Simulation summary

formula; space group; theory; result
Ca3Ga2Al4; C2/m; r2SCAN; C46 -7.1 GPa
Na5Sr3; P4/mmm; r2SCAN; "d_NN(Na–Na) 3.63 Å; Na–Sr nearest-neighbor distance 3.99 Å; d_NN(Sr–Sr) 4.29 Å"
KCuAu2S2; C2/m; r²SCAN with spin–orbit coupling; "spin splitting of the valence band 0.00 meV; coefficient α of the SOC-induced valence-band spin splitting 0.00 eV Å; spin splitting of the conduction band 0.00 meV; spin-splitting coefficient α for conduction electrons 0.00 eV Å"
TiTaVRh; P4mm; r2SCAN; "reflectance at a wavelength of 450 nm 49 %; reflectance at a wavelength of 550 nm 56 %; reflectance at a wavelength of 633 nm 58 %; reflectance at a wavelength of 650 nm 58 %"